Computed values

1. SiH₃Cl (Cmc2₁): HSE06+D3 conduction-band effective mass 0.70 m_e
2. monoclinic CBr₄ (C2/c), P = 6 GPa: HSE06+D3(BJ) conduction-band effective mass 1.44 m_e
3. ScInO₃ (R3̄): SCAN conduction-band effective mass 0.45 m_e
4. NaAu₃HfTe₄ (P4̄3m): rMS-RPBEl conduction-band effective mass 0.12 m_e